Task: estimate the r2SCAN+SOC result for Zn incorporated on the Al sublattice (ZnAl) (site 1 of 2) in ordered RhIn₀.₂Al₀.₈ (space group #123) (1 in 16).
Answer: ΔE_sub 1.11 eV

Q: What does PBEsol give for Nb incorporated on the Pt sublattice (NbPt) in Cu3Au-type PtCu₃ (1 in 8)?
A: The ΔE_sub is 1.32 eV.

Task: estimate the PBEsol result for In incorporated on the Hg sublattice (InHg) (site 4 of 4) in Hg₄Zn₃Te₇ (space group #8) (1 in 12) (remark: doubtful).
Answer: ΔE_sub 0.19 eV

Q: What does LDA give for Se incorporated on the S sublattice (SeS) (site 3 of 3) in cadmium monosulfide (space group #160) (1 in 12) (remark: doubtful: it includes the strain energy of another functional's geometry)?
A: The ΔE_sub is 0.34 eV.